With r²SCAN, we obtain for Mg$_{3}$MnPt$_{4}$ [Pmma] a volume of 15.3 Å³/atom. Calculations on BaCu2SbAs [P4/nmm] with r²SCAN yield a volume of 21.8 Å³/atom. With r²SCAN, we obtain for SrPdPtSn [R3m] a volume of 24.0 Å³/atom. Calculations on K$_{2}$NaGaSb$_{2}$ [Ibam] with r²SCAN+rVV10 yield a volume of 31.9 Å³/atom.